{"compound": "Na4Co7(PO4)6", "space_group": "Cm", "method": "r2SCAN+U", "ΔE to next VB (same spin) [eV]": 0.32}
{"compound": "tetragonal Cu₂Te₂O₅Cl₂", "space_group": "No. 81", "method": "r2SCAN+U", "number of electrons in occupied 3d states per Cu atom": 9.2, "VBM-referenced center of mass of the occupied Cu 3d partial DOS [eV]": -3.36, "number of electrons in occupied 5s states per Te atom": 1.4, "VBM-referenced center of mass of the occupied Te 5s partial DOS [eV]": -8.46, "number of electrons in occupied 5p states per Te atom": 1.9, "VBM-referenced center of mass of the occupied Te 5p partial DOS [eV]": -4.51}
{"compound": "monoclinic Rb₂Li₂US₄", "space_group": "No. 12", "method": "r2SCAN+rVV10", "hull distance [meV/atom]": 0.0, "atomization energy per atom [eV/atom]": 4.25, "mass per unit volume [g/cm^3]": 4.18, "formation energy per atom including spin-orbit coupling [eV/atom]": -1.671}
{"compound": "Pd6Ag5Bi", "space_group": "Immm", "method": "r²SCAN", "lightness in the CIE L*a*b* color space": 82, "CIELAB red-green coordinate a*": 0.00, "yellowness (b*)": 6, "chroma (C*_ab)": 6}
{"compound": "orthorhombic BaEuAg₂", "space_group": "No. 31", "method": "r²SCAN", "number of electrons in occupied 5p states per Ba atom": 6.0, "occupied Ba 5p band centre relative to E_F [eV]": -14.34, "number of electrons in occupied 5d states per Eu atom": 1.6, "occupied Eu 5d band centre relative to E_F [eV]": -1.87, "number of electrons in occupied 4f states per Eu atom": 6.9, "occupied Eu 4f band centre relative to E_F [eV]": -0.44}
{"compound": "cubic Cu₃CoS₄", "space_group": "No. 215", "method": "r²SCAN", "average spin moment per Co atom including induced moments [μB]": 3.57}
{"compound": "hexagonal DyPt₄In₄", "space_group": "No. 194", "method": "r²SCAN", "unscreened plasma energy of the conduction electrons [eV]": 5.10, "unscreened plasma energy (minimum over polarisation directions) [eV]": 2.88, "lowest-energy plasmon [eV]": 12.52, "−Re(ε)/Im(ε) at a wavelength of 633 nm": 0.29, "fraction of incident sunlight absorbed by an opaque specimen [%]": 40, "T_vis of a 10 nm film [%]": 31}
{"compound": "YMg7", "space_group": "Fm-3m", "method": "r²SCAN", "Im ε_inter at ħω = 0.5 eV": 95, "Im ε_inter at ħω = 0.75 eV": 49, "Im ε_inter at ħω = 1 eV": 31, "Im ε_inter at ħω = 1.25 eV": 21, "Im ε_inter at ħω = 1.5 eV": 18, "Im ε_inter at ħω = 2 eV": 13}
{"compound": "hexagonal ScMgIr", "space_group": "No. 189", "method": "r²SCAN", "ΔH_f [eV/atom]": -0.7}
{"compound": "La2Se2S", "space_group": "Ibam", "method": "r2SCAN+rVV10", "ΔH_f [eV/atom]": -2.3}
{"compound": "orthorhombic Cs₅Au₄Br", "space_group": "No. 71", "method": "r²SCAN", "principal EFG component V_zz at the Br site [×10²¹ V/m²]": -0.109, "EFG asymmetry parameter η at the Br site": 0.49, "Br NQCC (absolute value) [MHz]": 0.815, "highest zero-field quadrupole resonance frequency of the Br nuclei [MHz]": 0.423}
{"compound": "trigonal Fr₃Y(AsO₄)₂", "space_group": "No. 164", "method": "HSE", "calculated VBM–CBM gap [eV]": 5.5}